PBE gives GeHfO8Sn2 (Cm, #8) a D_calc of 6.376 g/cc, an average nearest-neighbor distance of 1.996 Å, a unit-cell parameter a of 10.97 Å, a unit-cell parameter b of 3.974 Å, a cell length c of 7.876 Å and a ∠(a, c) of the conventional cell of 110.8 deg.

LDA gives Al2GaInS6 (Cm, #8) (remark: doubtful) an orientationally averaged effective hole mass (harmonic average) of 0.841 m_0.

PBE+D3 gives AlAs3GaIn2P (Cm, #8) ((001) plane strained biaxially by +2.4%) a calculated energy gap of 0.4 eV.

PBEsol gives MgZnSe2 (P63mc) a V/N of 25 Å³ per atom.

revPBE+D3(BJ) predicts that InPbSe2 (P4/mmm) has a V/N of 27 Å³ per atom.

r²SCAN predicts that C8NbSi7 (Cm, #8) has a Nb-site bond length averaged over the 4 nearest neighbours of 2.060 Å.

PBE predicts that alpha-gallium arsenate ((11-20) plane strained biaxially by +1.5%) (remark: doubtful) has an orientationally averaged effective hole mass (harmonic average) of 3.485 m_0.

RPBE predicts that CNNb4S2 (P-3m1, #164) (under +3.6% shear between [1-100] and [0001]) has a DOS within ~0.2 eV of EF of 0.554 states/eV per atom.